First-principles data

an extra Mn atom in amorphous HfO2, charge +2, mean over cells | r²SCAN (remark: a learned potential made the glass) | Bader atomic charge of Mn at the migration starting point 1.47 e | total spin magnetic moment at the initial NEB endpoint 5 Bohr magnetons | nearest-neighbor distance of Mn in the initial state of migration 1.97 Å | lattice strain energy of the amorphous network before the migration jump 1.81 eV
IrO2 (P42/mnm), interstitial Mn diffusion | r²SCAN | net atomic charge of Mn from Bader analysis, lowest-energy state 1.45 e | magnetic moment of the manganese atom in the minimum-energy configuration 3.47 Bohr magnetons | ΔV_rel (ground state) 11.8 Å³ | shortest Mn–O interatomic distance in the most stable configuration 1.94 Å | shortest Mn–Ir interatomic distance in the most stable configuration 2.50 Å
interstitial Mn in porous organosilicate glass (SiCOH) (methyl:Si ratio 2:3), net charge +1, mean of the cells | r²SCAN (remark: the glass is a bond-switching model) | Bader atomic charge of Mn at the migration starting point 0.89 e | total spin magnetic moment at the initial NEB endpoint 6 Bohr magnetons | nearest-neighbor distance of Mn in the initial state of migration 2.26 Å | lattice strain energy of the amorphous network before the migration jump 0.71 eV